According to CHGNet 0.3.0+D3(BJ) (machine-learned potential), α-lithium aluminate (+1.6% uniaxial strain parallel to [11̄00]) (remark: without LO-TO splitting) has a maximum zone-center phonon frequency (no LO-TO splitting) of 642 cm⁻¹.
According to DFT (LDA), a sheet of ZrSn3S8 (+1.2% biaxial strain in its plane) has a direction-averaged hole mass m_h (harmonic mean) of 0.369 m_0.